Simulation summary

crystal; symmetry; system; theory; average DOS within approximately ±0.4 eV of the Fermi level [states/eV per atom]
SnSi3CGe3; No. 25; neutral Si on the Sn site, supercell size: 32 atoms; r²SCAN; 0.108
Li4Ag2ZnGe; R3m; Si substituting for Ge, 1 in 4; GGA-PBEsol; 0.271